Task: estimate the r2SCAN+U result for ZnV3O(PO4)3 (P21).
Answer: theoretical least direct gap 0.85 eV

Q: What does r2SCAN+rVV10 give for monoclinic CsTl2NbBr8 (P2/m, monoclinic)?
A: The mean Bader charge (Cs) is 0.86 e, the mean Bader charge (Tl) is 0.69 e, the mean Bader charge (Nb) is 2.13 e and the mean Bader charge (Br) is -0.55 e.

Q: What does r2SCAN+rVV10 give for K3Tb2SbTe6 (C2/m)?
A: The formation energy is -1.31 eV/atom.

Q: What does DFT (r2SCAN) give for La5Sn3 (P63/mcm)?
A: The electrons per atom (filled shells, La 5d) is 2.0, the band centre from the Fermi level (filled shells, La 5d) is -1.43 eV, the electrons per atom (filled shells, La 4f) is 0.1, the band centre from the Fermi level (filled shells, La 4f) is -1.08 eV, the electrons per atom (filled shells, Sn 5s) is 1.4 and the band centre from the Fermi level (filled shells, Sn 5s) is -6.86 eV.

Task: estimate the DFT (r2SCAN) result for wurtz-kesterite Ag2FeSiS4.
Answer: largest spin moment within a sphere 3.26 μB and best other order less best altermagnet -1.7 meV per magnetic atom

Q: What does DFT (r2SCAN) give for tetragonal K2NaBrF2 (P4/mmm, tetragonal)?
A: The electron mass (in the ab plane) is 0.44 m_e and the electron mass (along c) is 0.49 m_e.

Task: estimate the DFT (r2SCAN) result for CeCo2Si2 (I4/mmm).
Answer: theoretical band gap 0.00 eV
Experiment gives CeCo2Si2 (I4/mmm) a band gap of 0 eV (a metal, no gap).

Task: estimate the DFT (r2SCAN) result for LaCu3Ga2 (P63/mmc).
Answer: colour CIELAB (L*) 80, colour CIELAB (a*) -3, colour CIELAB (b*) 11 and colour CIELAB (C*) 11

Q: What does DFT (r2SCAN) give for Sr3Th3UN8 (R-3m)?
A: The energy above hull is 34 meV/atom, the cohesive energy is 6.00 eV/atom, the density is 7.75 g/cm³ and the formation energy with spin-orbit coupling is -1.549 eV/atom.

Task: estimate the r2SCAN+rVV10 result for Rb3NaTh3S8 (R-3m).
Answer: formation energy -1.96 eV/atom

Task: estimate the r2SCAN+rVV10 result for rhombohedral Rb4EuBr6 (R-3c, rhombohedral).
Answer: quadrupole coupling size (Br) 18.6 MHz and highest NQR line (Br) 10.6 MHz

Task: estimate the DFT (r2SCAN) result for orthorhombic Y3Ir3Al (Cmcm, orthorhombic).
Answer: electrons per atom (filled shells, Y 4d) 2.0, band centre from the Fermi level (filled shells, Y 4d) -2.63 eV, electrons per atom (filled shells, Ir 5d) 8.1, band centre from the Fermi level (filled shells, Ir 5d) -2.79 eV, electrons per atom (filled shells, Al 3p) 2.1 and band centre from the Fermi level (filled shells, Al 3p) -3.45 eV